## HfSSe (R3m), sheet, 4 layers
PBE0@PBE results
calculated energy gap: 1.6 eV

## ordered Ta₀.₅Nb₀.₅C (#187), neutral C-site vacancy (next to 2 Nb and 3 Ta), 32-atom supercell
SCAN results
electronic DOS in a window of about ±0.4 eV centered on the Fermi energy: 0.380 states/eV per atom

## MgPbSSe (#160), (112̄0) surface, film thickness 6.1 Å
PBEsol results
calculated minimum direct band gap: 0.691 eV

## Mg3Cu5 (Amm2), (010) surface, 6.0 Å film
PBEsol results
WF: 4.1 eV

## PdPb₄ (#68)
EAM (force field) results
max. Γ phonon freq. (computed cell): 118.7 cm⁻¹

## BaCdSbF (P4/nmm), (100) surface, 4.6 Å film
PBE results
E_vac − E_VBM: 3.7 eV

## NbSiC₂ (#186)
LDA results
electronic DOS in a window of about ±0.4 eV centered on the Fermi energy: 0.400 states/eV per atom

## FePtNi₆ (#123), neutral Ni-site vacancy (next to 8 Ni and 4 Pt), 32-atom supercell
PBEsol results
electronic DOS in a window of about ±0.4 eV centered on the Fermi energy: 1.149 states/eV per atom
spin polarisation in the vicinity of the Fermi level: -54.74 %
total spin moment m_s of the cell: 28.25 μB
largest single-site spin moment (m_max): 2.829 μB

## In₄TeSe₂S (#156), As replacing Se (site 2 of 2), 25% As-doped
PBE+D3 results
remark: doubtful
total spin moment m_s of the cell: 0.000 μB
largest single-site spin moment (m_max): 0.000 μB

## Al₄PAs₂Sb (#156), neutral As-site vacancy (site 1 of 2), 32-atom supercell
r2SCAN results
mean radial displacement of the defect's first coordination shell (positive outward): -0.345 Å
maximum change in position of a host atom: 1.030 Å

## SnPbSTe (#160), (112̄0) surface, film thickness 6.6 Å
MACE-MPA-0 (machine-learned potential) results
surface energy per unit area: 0.3 J m⁻²

## ordered W₀.₅Mo₀.₅O₃ (#6), two-dimensional crystal, number of layers: 1
rev-vdW-DF2 results
ΔE_f: -2.1 eV atom⁻¹

## Cd₂Zn₂S₃Se (#25)
HSE06@PBE results
calculated max. energy gap near E_F: 2.243 eV
calculated energy of the lowest unoccupied state relative to the highest occupied state: 2.243 eV

## BiSbI₆, two-dimensional crystal
PBE results
conduction band minimum below the vacuum level: 4.0 eV

## Cd₃F₂Br₄ (#139)
PBEsol results
ΔE_f: -1.2 eV atom⁻¹

## PdPb₂ (#140), (101) surface, film thickness 11.3 Å
MACE-MPA-0 (machine-learned potential) results
surface energy per unit area: 0.5 J m⁻²

## BaTiO3 (Pm), neutral Ti vacancy, 30-atom cell
PBEsol results
total spin moment m_s of the cell: 4 μB
largest single-site spin moment (m_max): 0.379 μB

## Si4GeC3 (Cmm2), Bi substituting for Ge, under -3% of biaxial strain in the (110) plane (on the ordered crystal's own axes), 1 in 4
PET-OMAD-S (machine-learned potential) results
substitution energy: 3.6 eV

## ScGe₂SbTe₅ (#156), neutral Sc-on-Ge antisite defect (site 2 of 2), 36-atom supercell
rev-vdW-DF2 results
calculated max. energy gap near E_F: 0.457 eV
calculated energy of the lowest unoccupied state relative to the highest occupied state: 0.000 eV

## high-temperature clinoenstatite (MgSiO3) (C2/c), Zn substituting for Mg (site 2 of 2), 1 in 8
r2SCAN results
cell parameter a: 10.08 Å
lattice parameter b: 8.715 Å
cell parameter along the c axis: 5.311 Å
mean dopant-site bond length (CN = 6): 2.114 Å
volumetric strain based on volume per atom: 0.444 %

## Ti₄NbRu₅ (#83), (101) surface, film thickness 5.6 Å
PBEsol results
electronic DOS in a window of about ±0.2 eV centered on the Fermi energy: 0.879 states/eV per atom

## delta-cesium lead iodide (#62), (010) surface, film thickness 9.5 Å
r2SCAN results
calculated minimum direct band gap: 3.098 eV

## TeMoO₆ (#99)
PBE results
cell parameter a: 5.370 Å
cell parameter along the c axis: 3.888 Å
density ρ: 4.733 g/cm^3
average nearest-neighbour interatomic distance: 1.862 Å
average distance from Te to its 5 nearest neighbors: 1.919 Å

## cristobalite-type boron phosphate, Zn replacing B, 20% Zn-doped
PBEsol results
total spin moment m_s of the cell: 1 μB
largest single-site spin moment (m_max): 0.113 μB